Calculations on Si1 Te1 Ti1 [I4/mmm] with r2SCAN+rVV10 yield an atomic volume of 20.6 Å³ per atom.
With r2SCAN, we obtain for Li2Nb3Si4 [Amm2] a maximum zone-center phonon frequency without the nonanalytic correction of 560 cm^-1, a lowest optical phonon frequency of 154 cm^-1 and an rms vibrational wavenumber of 329 cm^-1.
Calculations on As1 Se1 Th1 [P4/nmm] with r2SCAN+rVV10 yield a fraction of incident solar radiation absorbed by a flat surface of 53 %, a quasi-static Q_LSPR (−ε1/ε2) at 633 nm of 0.00 and a reflectance R at λ = 633 nm of 28 %.
Calculations on Au3 Bi1 Ca2 [Pmm2] with r2SCAN yield an atomic volume of 24.2 Å³ per atom.
With r2SCAN, we obtain for Cu1 H3 Na1 [I4/mmm] an electron-phonon-coupling-weighted log-average phonon energy of 83.4 meV, a λL (clean limit, r2SCAN) of 51 nm, a clean-limit coherence length (r2SCAN) of 166 nm, a r2SCAN superconducting gap anisotropy on the Fermi surface of 31 % and an electron–phonon coupling constant times mean square phonon energy in r2SCAN of 4979 meV².
With r2SCAN, we obtain for RuOsAu3Al3 [P4mm] a 300 K resistivity of 8-nm-wide square nanowires calculated with the r²SCAN functional of 16.6 μΩ cm.
With r2SCAN, from the optical spectrum, we obtain for Ag1 O3 W1 [Pm-3m] a Drude plasma frequency of 5.10 eV.
With r2SCAN+U, we obtain for Li3CoMnO5 [C2/m] a calculated min. direct gap of 2.47 eV.
With r2SCAN, we obtain for Bi1 O7 Sm3 [Amm2] an atomic volume of 14.5 Å³ per atom.
Calculations on Hf2ZrN [Cmmm] with r2SCAN yield a fraction of incident solar radiation absorbed by a flat surface of 46 %, a quasi-static Q_LSPR (−ε1/ε2) at 633 nm of 0.01, a reflectance R at λ = 633 nm of 56 % and a light transmittance τv for a 10-nm-thick layer of 24 %.
With HSE06, we obtain for AcGaO3 [Imma] an atomic volume of 12.2 Å³ per atom.
With PBE, we obtain for Al3 Cu2 Li3 Ni1 [P-62m] a total magnetic moment per atom of 0.00 μB per atom.